First-principles data

PBEsol ΔSCF on r²SCAN+rVV10 geometries predicts that a surface Ru atom (bonded to 9 Ru, and to Cl of the adsorbate; level with the adsorbate-free surface's top heavy atom; one of 3 alike) beside reacted AlMe2Cl (split into CH3Al (on Ru), CH3 (on Ru) and Cl (on Ru)) on bare Ru(0001) slab (0.99 nm⁻² coverage) (remark: its lab check passed, but had no case like this; other products may be lower) has a Ru 3d5/2 binding energy (referenced to the Fermi level, calibrated to one measured line) of 279.79 eV and a ΔEB(Ru 3d5/2) relative to the substrate line of -0.21 eV.
rev-vdW-DF2//r²SCAN+rVV10 gives the reaction Al(DME)* + 3 F* → Al vacancy + AlF3(DME)(g) (DME = 1,2-dimethoxyethane) at a top Al atom (originally bonded to 3 O and 3 F) on fluorinated α-Al2O3(0001), θ(F) = 15.3 nm⁻² (periodic surface cell, 1.37 nm² in area) (remark: not checked against measurements; a state may be metastable) an etch product desorption energy of 2.33 eV.
LAK on r²SCAN geometries gives an O atom (bonded to 2 In and 2 Ga; 3.74 Å from the defect) at interstitial H (charge +1; as a hydroxyl; nearest metals Zn at 2.2 Å, Zn at 2.4 Å, Zn at 2.7 Å, In at 2.7 Å and In at 2.9 Å) in InGaZnO4 with an amorphous structure (remark: such values missed their lab check; a learned potential made the glass) a nuclear quadrupole coupling constant C_Q of ¹⁷O of -2.12 MHz.
r²SCAN ΔSCF on r²SCAN+rVV10 geometries predicts that a surface O atom (bonded to 3 Zr, and to Cl of the adsorbate; 0.8 Å below the adsorbate-free surface's top heavy atom) beside reacted ClF3 (split into ClF (on O) and 2 × F (on Zr)) on (-111)-oriented monoclinic ZrO2 after surface hydroxylation (4.5 × 10¹⁴ OH/cm² in bridging sites) (0.75 nm⁻² coverage) (remark: its lab check passed, but had no case like this; other products may be lower) has an O 1s core-level binding energy (CLBE, from the surface's pre-adsorption vacuum level, aligned to one measured peak) of 536.09 eV, a ΔEB(O 1s) relative to the substrate line of 1.43 eV, an initial-state contribution to the O 1s core-level shift relative to the substrate peak of 1.41 eV and a ΔBE_final(O 1s) vs. substrate peak of 0.02 eV.
HSE predicts that a regular Ge-Ge bond near the interface of GeO2 on Ge(001) (1.1 Å into the Ge from interface 1, total charge 0, reaction: Ge-Ge + H2 → Ge-H + H-Ge) (remark: one path at one site in one model; the reactants have a lower arrangement; not checked against measurements) has a forward reaction barrier of 2.23 eV and a reaction energy of 0.60 eV.
RPBE//rev-vdW-DF2 predicts that N2* -> 2 N* on Si-terminated CoSi2(111) (remark: not checked against measurements; the surface itself rearranges) has a ΔEr (each adsorbed species calculated separately) of 1.88 eV.
r²SCAN+rVV10 predicts that an isolated slab with 5 metal-atom layers built from bulk P21/c HfO2 in the (111) orientation (4 H2O adsorbed on each surface per 49 Å² cell) (remark: not checked against measurements) has an ECN of cation layer 1 from each surface, averaged over the two sides of 6.7, an ECN of cation layer 2 from each surface, averaged over the two sides of 6.7 and an ECN of cation layer 3 from each surface, averaged over the two sides of 6.7.
B2GP-PLYP-D3(BJ)//ωB97X-D3(BJ) gives the gas-phase ion-pair formation e⁻ + SnH3(NHMe) → SnH3⁻ + NHMe⁺ (rearranged) + e⁻ (remark: not checked against measurements) a thermochemical threshold Eth(0 K) of 6.96 eV.
RPBE//r²SCAN+rVV10 predicts that the reaction CH3* + H* → CH2* + H2(g) (elimination from an adsorbed fragment; the group's H leaves with the other site's H, and its C atom bonds to that site) at an atom of a step's edge and the lower terrace's nearest (Si-CH3 and C-H) on otherwise hydrogen-covered (000-1) face of 4H-SiC with bilayer steps (slab model with a 2.62 nm² lateral cell) (remark: not checked against measurements) has an energy change of reaction, final state = separated products of 2.24 eV, a reaction energy, final state = products on the surface before desorption of 2.25 eV and an energy of desorption of the gaseous product of -0.01 eV.
RPBE on rescaled r²SCAN geometries predicts that a boron interstitial in Rh (space group Fm-3m) (in equilibrium with B2H6 and H2 at 1 bar each, compound phases excluded) (remark: the same calculation in r2SCAN missed its lab check on heats of solution; beyond the dilute limit, so only a formal value) has a base-10 logarithm of the solid solubility of boron at 100 °C in atoms per matrix atom of 10.3, a base-10 logarithm of the solid solubility of boron at 400 °C in atoms per matrix atom of 8.0 and a base-10 logarithm of the solid solubility of boron at 800 °C in atoms per matrix atom of 7.0.
B2GP-PLYP-D3(BJ)//ωB97X-D3(BJ) gives formation of a rearranged HfCl2(NiPr2)⁺ ion via e⁻ + HfCl3(NiPr2) → HfCl2(NiPr2)⁺ + Cl + 2e⁻ in the gas phase (remark: not checked against measurements) a thermochemical threshold Eth(0 K) of 11.49 eV.
rev-vdW-DF2 gives SiHF3 on Si/Ti-terminated Ti5Si3(0001) (remark: this method missed its lab check on binding energies; the program warned about an electronic state) a harmonic free energy of adsorption at 10 Pa and 200 °C of -0.62 eV, a harmonic free energy of adsorption at 10 Pa and 300 °C of -0.35 eV and a harmonic free energy of adsorption at 10 Pa and 400 °C of -0.10 eV.
r²SCAN-D4/SMD//B3LYP-D4 predicts that Si–N bond cleavage in the silicon nitride cluster model SiF3-N(SiH3)2 by two HF molecules in aqueous solution (reactants plus 3 explicit H2O, preformed etchant complex conc. 1 M, associative mechanism) (remark: this method missed its lab check; the change with temperature is unreliable; ωB97M-V's Si-N barriers are far below those from measured etch rates) has a log10 of the per-bond transition state theory rate in s⁻¹ at 80 °C with 1 M preformed etchant complex of 6.4.
r²SCAN ΔSCF on r²SCAN+rVV10 geometries predicts that an O atom (bonded to N, and to Mo of the surface) of intact adsorbed N2O on Mo(110) with half a monolayer of O adsorbed at three-fold hollows in a (2×1) pattern (0.89 nm⁻² coverage) (remark: at best metastable, as a reacted form is lower) has an O 1s binding energy (referenced to the Fermi level, calibrated to one measured line) of 530.85 eV.
PBE0-D3(BJ)//ωB97X-D3(BJ) gives the splitting of a free CHI molecule into neutral CH and I fragments (remark: not checked against measurements; a ground state's spin is unsure) a BDE at 0 K of 2.81 eV.
transition-state theory on r²SCAN+rVV10 predicts that the reaction O-H* + Mo(NtBu)2(NMe2)2 → O-Mo(NtBu)(NHtBu)(NMe2)2* (addition across a double bond) on α-cristobalite SiO2(101) with 4.9 single silanols per nm² (1.63 nm² cell) (remark: not checked against measurements) has a lg(k/s⁻¹), adsorbed state → TS, at 100 °C of 9.0, a lg(k/s⁻¹), adsorbed state → TS, at 200 °C of 9.8, a lg(k/s⁻¹), adsorbed state → TS, at 300 °C of 10.3 and a lg(k/s⁻¹), adsorbed state → TS, at 400 °C of 10.6.
r²SCAN+rVV10 predicts that a lone Fe atom on free-standing trigonal-prismatic (1H) monolayer MoS2 with two O replacing the stacked S pair of one column (adatom at its binding site) (remark: this method missed its lab check) has a normal distance to the central plane of the 2D layer of 2.46 Å.
RPBE//r²SCAN+rVV10 gives the reaction NH3(g) → NH2* + H* (dissociative adsorption) at the two atoms of one dimer (bare Ge and bare Ge) on clean Si(001)-2×1 (2.36 nm² cell) (remark: not checked against measurements; the adsorbed state is at another site) an adsorption energy prior to reaction, negative for binding of -1.04 eV.
RPBE//r²SCAN+rVV10 predicts that the ligand transfer O* + Hhfac → O-H* + hfac*, which hands hfac to a top Sn atom (originally bonded to 5 O) on adsorbate-free rutile-type SnO2(110) (periodic surface cell, 1.29 nm² in area) (remark: not checked against measurements; sensitive to the slab's thickness) has a pre-reaction adsorption energy, negative for a bound state of 0.40 eV and an energy change from the separated reactants to the product of -0.92 eV.
r²SCAN predicts that fcc Al Σ3(111)[1-10] symmetrical tilt grain boundary with O solute (solute swapped for an Al atom 1.7 Å from the plane of the boundary, one per 0.83 nm² of boundary area) (remark: this method missed its lab check; the solute relaxes over 1 Å off that site) has an energy change on moving the solute from an interstitial site in bulk Al to the segregation site of 0.53 eV.
HSE06//r²SCAN+rVV10 gives the reaction H(surface) + 1/2 I2(g) → I(surface) + 1/2 H2(g) on Si(100)-(2×1), with one H on each dimer atom, after replacing 1.7 H per nm² by I (1.18 nm² cell) (remark: r2SCAN+rVV10 missed its lab check on metals) an average ΔE of reaction over the coverage range from zero to the present coverage of -0.80 eV.
r²SCAN+rVV10 predicts that one H2 molecule in amorphous Al3O3N (at one cell's lowest site, centred 2.11 Å from the nearest atom of the undisturbed glass, closest contact H to Al 2.10 Å, at rest) (remark: a learned potential made the glass; for the intact gas, which may also react with the glass) has a guest harm. vib. freq. (highest, glass fixed) of 4280 cm^-1, a 2nd highest harmonic frequency of the guest (host atoms fixed) of 850 cm^-1, a 3rd highest harmonic frequency from the guest-only partial Hessian of 720 cm^-1, a 4th highest guest harmonic frequency in the frozen-host approximation of 640 cm^-1, a 5th highest guest harmonic frequency in the frozen-host approximation of 410 cm^-1 and a 6th highest guest harmonic frequency in the frozen-host approximation of 320 cm^-1.
transition-state theory on HSE06-D3(BJ)//r²SCAN+rVV10 predicts that the reaction O-H* + HfCl4 → O-HfCl3* + HCl at a full inhibitor layer of (dimethylamino)trimethylsilane (bound by SiMe3(NMe2) + H* → SiC3H9* + C2H7N; 2.7 per nm²), less one molecule per cell, on OH-terminated a-MoO3 (4.1 OH/nm²) as a model for molybdenum native oxide (1.46 nm² supercell, gas pressure 10 Pa) (remark: not checked against measurements; a surface atom is drawn up, over an unknown barrier; an unconfirmed saddle; one patch of a glass that a learned potential made; with estimated vibrations) has an Arrhenius activation energy Ea with the adsorbed state as initial state, T = 250 °C of 0.68 eV, a log10 of the rate constant from the adsorbed state in s⁻¹ at 250 °C of 6.6 and a log10 of the reaction probability at 250 °C of -0.9.
ωB97M-V/SMD//B3LYP-D4 with no outer waters gives aqueous-phase [WO2(C2H5O2)(OH)(H2O)] (distorted octahedral, singlet, ligand bound by 1 alcohol O and 1 alcohol OH, protonated at coordinated alcohol O; ligand, in any protonation state: ethylene glycol) an E_HOMO of -10.458 eV, a LUMO eigenvalue (state may have diffuse character) of 0.752 eV, a solvation free energy (continuum model) of -170.4 kJ/mol and a dipole moment of 15.81 D.